[r2SCAN+rVV10] AlCsTe3Yb (Cmcm): volume-normalized absorption cross section of a small nanosphere in water (400–700 nm) = 2.6 μm²/μm³, volume-normalized absorption cross section of a small nanosphere in water (700–1350 nm) = 2.2 μm²/μm³
[DFT-r2SCAN] Ga2Mg4Sn3 (P-1): volume-normalized absorption cross section of a small nanosphere in water (400–700 nm) = 11 μm²/μm³, volume-normalized absorption cross section of a small nanosphere in water (700–1350 nm) = 3.6 μm²/μm³